| compound | space group | theory | result |
|---|---|---|---|
| In2Ga3NAs4 | R3m | PET-MAD-S 1.6 (machine-learned potential) | elastic constant C44 31.77 GPa; Poisson's ratio (Hill average) 0.270; Vickers hardness (empirical estimate) 5.626 GPa; longitudinal speed of sound in a polycrystal 4.593 km/s; transverse speed of sound in a polycrystal 2.578 km/s; elastic Debye temperature 303.5 K |
| indium gallium antimonide (InGa3Sb4) | P-4m2 | DFT-PBEsol | elastic constant C44 32.68 GPa; Poisson's ratio (Hill average) 0.274; Vickers hardness (empirical estimate) 3.912 GPa; longitudinal speed of sound in a polycrystal 3.852 km/s; transverse speed of sound in a polycrystal 2.150 km/s; elastic Debye temperature 229.3 K |
| indium gallium arsenide (InGa4As5) | I-4m2 | PET-OMat-S (machine-learned potential) | elastic constant C44 42.47 GPa; Poisson's ratio (Hill average) 0.253; Vickers hardness (empirical estimate) 4.989 GPa; longitudinal speed of sound in a polycrystal 4.419 km/s; transverse speed of sound in a polycrystal 2.542 km/s; elastic Debye temperature 287.6 K |
| Ca3Al3Si2TaO14 | P321 | DFT-PBEsol | elastic constant C44 44.91 GPa; highest zone-centre vibration of the computed cell 973.3 cm⁻¹; Poisson's ratio (Hill average) 0.319; longitudinal speed of sound in a polycrystal 6.465 km/s; transverse speed of sound in a polycrystal 3.331 km/s; elastic Debye temperature 487.8 K |
| tin zirconium chloride (SnZrCl6) | R-3 | PET-OMAD-S (machine-learned potential) | elastic constant C44 15.04 GPa; Poisson's ratio (Hill average) 0.212; longitudinal speed of sound in a polycrystal 2.934 km/s; transverse speed of sound in a polycrystal 1.774 km/s; elastic Debye temperature 193.9 K |
| Re-Mn-Ga compound ReMn2Ga | Fm-3m | DFT-PBEsol | elastic constant C44 138.1 GPa; Poisson's ratio (Hill average) 0.317; longitudinal speed of sound in a polycrystal 5.921 km/s; transverse speed of sound in a polycrystal 3.064 km/s; elastic Debye temperature 444.8 K |
| Cd3Mg3Se5Te | P3m1 | PET-MAD-S 1.6 (machine-learned potential) | elastic constant C44 14.07 GPa; Poisson's ratio (Hill average) 0.341; longitudinal speed of sound in a polycrystal 3.863 km/s; transverse speed of sound in a polycrystal 1.898 km/s; elastic Debye temperature 207.3 K |
| Ta-Cu-Zn compound Ta3CuZn2 | P4/mmm | MACE-MPA-0 (machine-learned potential) | elastic constant C44 106.7 GPa; Poisson's ratio (Hill average) 0.335; longitudinal speed of sound in a polycrystal 4.244 km/s; transverse speed of sound in a polycrystal 2.116 km/s; elastic Debye temperature 282.6 K |